DD-RSH-CAM+SOC predicts that LaAsO3 in R3m has a theoretical band gap of 6.79 eV. r2SCAN meta-GGA gives RbCN in Pmmn (remark: without LO-TO splitting) a highest zone-center phonon frequency of 2140 cm⁻¹. optB86b-vdW predicts that La2PdCuAl4 in Amm2 (remark: doubtful: it includes the strain energy of another functional's geometry) has a formation energy of -0.58 eV per atom. HSE06 hybrid DFT gives BiF6K2Li in R-3, rhombohedral a theoretical smallest direct gap of 6.396 eV. r2SCAN meta-GGA gives arsenopyrite iron arsenic sulfide (external pressure of 1.5 GPa) a theoretical band gap of 0.82 eV. In the lab, FeAsS (P21/c) at ambient pressure shows a band gap of 0.78 eV. PET-OMat-S+D3(BJ) (machine-learned potential) predicts that AsIn4NPSb in Cm, monoclinic has a lowest optical phonon at the zone centre (negative if imaginary) of 35.41 cm⁻¹. MACE-MPA-0 (machine-learned potential) gives AsO6SbSc2 in R3m, rhombohedral a volume of 15.3 Å³ per atom. SG4 predicts that hcp gold in P63/mmc, hexagonal has a density of states within about 0.2 eV of the Fermi level of 0.298 states/eV per atom and a mean Fermi velocity of 12.83 10⁵ m/s.